Simulation summary

1. ordered InP0.375As0.625 [P2]: GFN1-xTB (tight binding) shear modulus (Hill average) 17.71 GPa, Young's modulus (Hill average) 48.19 GPa, Poisson's ratio (Hill average) 0.361, Vickers hardness (empirical estimate) 2.674 GPa, longitudinal speed of sound in a polycrystal 3.939 km/s, transverse speed of sound in a polycrystal 1.838 km/s
2. Sc2InAl3Mg3O12 [Cm], +0.5% biaxial strain in the (001) plane: r2SCAN calculated smallest direct gap 4.400 eV
3. AlB4N5 [R3m]: GFN1-xTB (tight binding) bulk modulus 292 GPa
4. Li3Pt [Fm-3m]: PBEsol density of states within about 0.2 eV of the Fermi level 0.309 states/eV per atom, mean Fermi velocity 6.431 10⁵ m/s